## TiN (100), bare, reaction [CH3O3S]* + Mo(CO)6 → [CH3O3S]Mo(CO)5* + CO at a full inhibitor layer of methanesulfonic acid (bound by MeSO3H → CH3SO3* + ½ H2; 5.6 per nm²), cell footprint 1.78 nm²
rev-vdW-DF2//r2SCAN+rVV10 results
remark: not checked against measurements
E_TS relative to the separated reactants: 1.24 eV
activation energy from the adsorbed state: 1.53 eV
reaction energy to the adsorbed products, relative to the separated reactants: 0.89 eV
net reaction energy with reactants and products at infinite separation: 0.90 eV

## amorphous HfO2 with 6.7 OH/nm², reaction GaCl3 → GaCl2* + Cl* at a full inhibitor layer of (dimethylamino)trimethylsilane (bound by SiMe3(NMe2) + H* → SiC3H9* + C2H7N; 2.5 per nm²), less one molecule per cell,, cell footprint 1.19 nm²
optB88-vdW//r2SCAN+rVV10 results
remark: not checked against measurements; from a constrained structure, not a true saddle; one patch of a glass that a learned potential made
E_TS relative to the separated reactants: -1.73 eV
transition-state destabilization by the inhibitor (positive if raised), inhibited minus uninhibited surface at their respective best sites: -0.20 eV

## bare ruthenium(0001), reaction Ru(tmm)(CO)3 → Ru(tmm)(CO)2* + CO* (Ru(tmm)(CO)3 = tricarbonyl(trimethylenemethane)ruthenium) at a full inhibitor layer of (dimethylamino)dimethyl(octyl)silane (bound by SiMe2(nOct)(NMe2) → SiC12H28N* + ½ H2; 1.9 per nm²), less one molecule per cell,, cell footprint 1.57 nm²
r2SCAN+rVV10 results
remark: not checked against measurements; from a constrained structure, not a true saddle; the reference layer relaxed to a lower form; the top may be a constrained point on the way into the layer
E_TS relative to the separated reactants: -0.41 eV
transition-state destabilization by the inhibitor (positive if raised), inhibited minus uninhibited surface at their respective best sites: 3.52 eV